DFT results

wurtzite-structure GaN with 8.33% of its cation sites occupied by In, film orientation (0001), -3% biaxial strain, single quasi-random Ga44In4N48 supercell, mono-domain by r2SCAN+rVV10 (remark: not checked against measurements) → piezoelectric stress coefficient e33 0.53 C/m², piezoelectric stress coefficient e31 -0.75 C/m², piezoelectric stress coefficient e15 -0.49 C/m², e31,f piezoelectric coefficient of a substrate-clamped film -0.88 C/m²
bare (111) face of copper, MoO2Cl2 adsorbed on a full inhibitor layer of pyridine (bound by pyridine → C5H4N* + ½ H2; 4.7 per nm²), surface cell area 1.48 nm² by rev-vdW-DF2//r2SCAN+rVV10 (remark: not checked against measurements; the adsorbed precursor is ionized, so this holds only at about one per cell) → adsorption energy of the intact molecule, negative when bound -1.04 eV
H-covered GaN(0001)-2×2 with N adatoms, neutral Mg atom on Ga's site, 1.05 nm² cell by r2SCAN+rVV10 (remark: the polar slab has an unscreened field) → Bader charge of the Mg atom (in the third atomic layer) 1.70 e, Bader charge of the Mg atom (in the fifth atomic layer) 1.69 e
a 3-atom Ti cluster on bare GaN(10-10), lowest form found, unreacted with the surface by DFT (PBEsol) (remark: the same calculation in r2SCAN+rVV10 missed its lab check; rests on an intact structure that is metastable against reacting with the surface) → E_b = [n E_adatom/slab − E_cluster/slab − (n − 1) E_slab]/n 0.15 eV, formation energy per metal atom (reference: bulk metal) 0.70 eV, binding energy per atom relative to free atoms (positive = bound) 5.12 eV